DFT results

formula & system & method & remark & mean ICOHP of the intact Cu–Cu back bonds before modification, for surface Cu bonded to 2 O of the added atoms [eV] & mean ICOHP per intact Cu–Cu back bond in the modified surface, surface Cu carrying 2 added O [eV] \\
\hline
Cu(100) + 7.9 O/nm² (adsorbed on the bare surface) & 1.01 nm² supercell & r²SCAN+rVV10 & from a provisional projection & -0.91 & -0.62 \\